Computed values

LDA run on wurtzite aluminium phosphide [P6₃mc, #186] finished: average volume per atom = 20.0 Å³ per atom